Computed values

| crystal | space group | functional | remark | formation energy [eV per atom] |
|---|---|---|---|---|
| Ba3MgZn2Cu6 | C2/m, no. 12 | r²SCAN+SOC | doubtful: it includes the strain energy of another functional's geometry | -0.09 |
| InGaSSe2 | Cc, no. 9 | r²SCAN+SOC | doubtful: it includes the strain energy of another functional's geometry | -0.72 |